Simulation summary

YSc₃Ag₄ (Im3̄m) / LDA (remark: doubtful: it includes the strain energy of another functional's geometry) / enthalpy of mixing ΔH_mix from the Pm3̄m end members YAg and ScAg: 20.20 meV/atom